Calculations on TaNi2 (001) deposited on CaO (100) with r2SCAN+rVV10 (remark: this method failed a lab check: work of separation) yield a work of interfacial separation of 0.952 J/m².

With r2SCAN, we obtain for Ga2 Ni5 Zn1 (Cmmm) a modulus of rigidity of 87 GPa and a Young's modulus (Y) of 226 GPa.

Calculations on C4 Ga1 W2 Zr3 (P63/mmc) with r2SCAN yield a D_calc of 9.65 g cm⁻³, an energy relative to competing phases of 75 meV per atom, an energy of cohesion of 7.21 eV atom⁻¹ and a density of states at the Fermi level of 0.35 per eV per atom.

With r2SCAN+rVV10, we obtain for AlSb (110) deposited on SiC (110) (F-43m) a work of interfacial separation of 1.73 J/m², a d_min (film–substrate) of 2.02 Å and an interface dipole potential of -0.186 eV.

Calculations on monolayer PtTe2 on HfTe2 with r2SCAN+rVV10 with HSE06 band edges (remark: this method failed a lab check: a barrier's change between two contacts, against spectra) yield a Schottky barrier height for electrons of 0.838 eV and a Schottky barrier height for holes of -0.187 eV.

With r2SCAN+rVV10 with HSE06 band edges, we obtain for P-3m1 La2O3(0001) on P-3m1 Ho2O2Se(0001) (remark: 4f levels left out) a hole barrier from La2O3 into Ho2O2Se of -2.58 eV and an electron barrier from Ho2O2Se into La2O3 of -0.271 eV.

With r2SCAN+rVV10 with HSE06 band edges, we obtain for the SnS2 (0001)/ZrSe2 (0001) heterojunction a hole barrier from SnS2 into ZrSe2 of -1.45 eV and an electron barrier from ZrSe2 into SnS2 of -0.0171 eV.

Calculations on β-Al0.25In0.25Ga1.5O3/β-(AlxGa1−x)2O3 (x = 0.75), strained to β-Al0.75Ga1.25O3 (010) with a dielectric-dependent hybrid+SOC yield an electron barrier from β-Al0.25In0.25Ga1.5O3 into β-Al1.5Ga0.5O3 of 1.60 eV, a calculated energy gap of β-Al0.25In0.25Ga1.5O3 of 5.09 eV and a calculated energy gap of β-Al1.5Ga0.5O3 of 6.86 eV.

Calculations on Pmc21 ScAlN2(010) [wurtzite (10-10)] on F-43m CdS(110) with r2SCAN+rVV10 with HSE06 band edges yield a hole barrier from ScAlN2 into CdS of 0.260 eV and an electron barrier from CdS into ScAlN2 of 2.36 eV.

With r2SCAN+rVV10, we obtain for P-3m1 MgCl2(0001) on Immm K2PtS2(011) a work of interfacial separation of 0.210 J/m², a d_min (film–substrate) of 3.21 Å and an interface dipole potential of -0.0908 eV.

With HSE06+SOC, we obtain for GaSb/InxAl1−xP (x = 0.75), strained to GaAs0.3125Sb0.6875 (001) an electron barrier from GaSb into In0.75Al0.25P of -0.239 eV, a hole barrier from GaSb into In0.75Al0.25P of 1.12 eV, a calculated energy gap of GaSb of 0.701 eV and a calculated energy gap of In0.75Al0.25P of 1.59 eV.

Calculations on TaIr3 (100) deposited on CuAlTe2 (001) with r2SCAN+rVV10 yield a d_min (film–substrate) of 2.47 Å and an interface dipole potential of -0.384 eV.

Calculations on hexagonal Co (10-11)/AlGaN2 (010) [wurtzite (10-10)] with r2SCAN+rVV10 with HSE06 band edges (remark: this method failed a lab check: a barrier's change between two metals on one substrate) yield a Schottky barrier height for electrons of 1.94 eV and a Schottky barrier height for holes of 2.44 eV.

With r2SCAN+rVV10, we obtain for a SnSe2/HgI2 van der Waals heterostructure an interface binding energy of 9.38 meV/Å², an interlayer spacing of 3.62 Å and an interface dipole energy of 0.0170 eV.

With r2SCAN+rVV10, we obtain for TiN (100) deposited on Ni3Sn4 (001) a work of interfacial separation of 1.47 J/m², a d_min (film–substrate) of 1.96 Å and a work function difference (TiN minus Ni3Sn4) of -1.60 eV.

Calculations on SmRh (100)/BAs (100), fit 2 with r2SCAN+rVV10 with HSE06 band edges (remark: this method failed a lab check: a barrier's change between two metals on one substrate; 4f levels left out) yield a Schottky barrier height for electrons of 1.23 eV and a Schottky barrier height for holes of 0.529 eV.